We ran DFT-PBEsol on CdMgSSe (P3m1) and found that its formation energy per atom is -0.95 eV atom⁻¹.

We ran rev-vdW-DF2 on Mo2SeTe3 (P21/m) and found that its formation energy per atom is -0.34 eV atom⁻¹.

When HgCdSTe (R3m) is calculated with DFT (LDA), the formation energy per atom is -0.36 eV atom⁻¹.

We ran DFT-PBE on Mn2Co4GaPb (R-3m) (remark: doubtful: it includes the strain energy of another functional's geometry) and found that its formation energy per atom is 0.03 eV atom⁻¹.

We ran DFT-r2SCAN on ordered CoGe0.125Si0.875 (Pm) (remark: doubtful: it includes the strain energy of another functional's geometry) and found that its formation energy per atom is -0.37 eV atom⁻¹.

When niobium vanadium oxide (NbVO5) (Cc) is calculated with DFT-PBE, the formation energy per atom is -2.46 eV atom⁻¹.

When yttrium scandium indium nitride (YSc2InN4) (C2/m) is calculated with DFT-PBE (remark: doubtful: it includes the strain energy of another functional's geometry), the formation energy per atom is -1.26 eV atom⁻¹.

When ZrSi2CGe2 (Imm2) is calculated with DFT-PBE, the formation energy per atom is 0.10 eV atom⁻¹.

When ordered HgS0.75Se0.25 (P3m1) is calculated with SCAN, the formation energy per atom is -0.17 eV atom⁻¹.

When AgCu2In (P3m1) is calculated with PW91, the formation energy per atom is 0.08 eV atom⁻¹.

When GeCdSeTe (P-6m2) is calculated with rev-vdW-DF2, the formation energy per atom is -0.08 eV atom⁻¹.

We ran DFT-r2SCAN on titanium niobium carbide (TiNbC2) (P4/mmm) and found that its formation energy per atom is -0.90 eV atom⁻¹.

We ran optB88-vdW on hafnium zirconium tantalum selenide (HfZr2TaSe8) (P2/m) and found that its formation energy per atom is -1.27 eV atom⁻¹.

When bismuth aluminum oxide (Bi3AlO6) (R3) is calculated with MACE-MPA-0 (machine-learned potential), the formation energy per atom is -1.71 eV atom⁻¹.

We ran DFT (LDA) on rock-salt SiC (Fm-3m) (remark: doubtful: it includes the strain energy of another functional's geometry) and found that its formation energy per atom is 0.48 eV atom⁻¹. In experiments on SiC (β, cubic, F-43m), the formation enthalpy is -65.3 kJ/mol (298 K).

When magnesium phosphide (Mg3P2) (Pn-3m) is calculated with DFT-PBEsol, the formation energy per atom is -0.42 eV atom⁻¹. In experiments on Mg3P2 (Ia-3), the formation enthalpy is -464.42 kJ/mol (298 K).

We ran DFT-PBEsol on tantalum niobium carbide (Ta6NbC7) (R-3m) and found that its formation energy per atom is -0.67 eV atom⁻¹.

We ran DFT-PBEsol on SSi3O8 (C2) and found that its formation energy per atom is -2.28 eV atom⁻¹.

We ran DFT-r2SCAN on gallium scandium oxide (Ga3ScO6) (R-3) (R-3 order with 29% unlike pairs) and found that its formation energy per atom is -2.49 eV atom⁻¹.

We ran DFT-r2SCAN on Y2Ag2MgSn (P3m1) (remark: doubtful: it includes the strain energy of another functional's geometry) and found that its formation energy per atom is -0.40 eV atom⁻¹.

When TiTaRuCu intermetallic (F-43m) is calculated with DFT-PBE, the formation energy per atom is -0.19 eV atom⁻¹.

When hafnium zirconium tantalum silicide (HfZr2Ta5Si4) (Cmm2) is calculated with revTPSS (remark: doubtful: it includes the strain energy of another functional's geometry), the formation energy per atom is -0.71 eV atom⁻¹.

When lithium bismuth chromium oxide (LiBiCr4O8) (Imm2) is calculated with PW91, the formation energy per atom is -2.01 eV atom⁻¹.

We ran WC on TlGaSeTe (Amm2) (remark: doubtful: it includes the strain energy of another functional's geometry) and found that its formation energy per atom is -0.40 eV atom⁻¹.